DFT results

a-SiO2 with a surface OH coverage of 4.1 per nm², dimethylbis(methylcyclopentadienyl)hafnium adsorbed on a full inhibitor layer of bis(dimethylamino)dimethylsilane (bound by SiMe2(NMe2)2 + H* → SiC4H12N* + C2H7N; 2.1 per nm²), 1.45 nm² cell by transition-state theory on optB88-vdW//r2SCAN+rVV10 (remark: not checked against measurements; one patch of a glass that a learned potential made; the slab has a lower form; with estimated vibrations) -> molecular desorption activation energy from the local Arrhenius slope at 250 °C 1.10 eV, base-10 logarithm of the rate constant for desorption of the intact molecule in s⁻¹ at 150 °C 5.2, base-10 logarithm of the rate constant for desorption of the intact molecule in s⁻¹ at 250 °C 7.8, base-10 logarithm of the rate constant for desorption of the intact molecule in s⁻¹ at 350 °C 9.4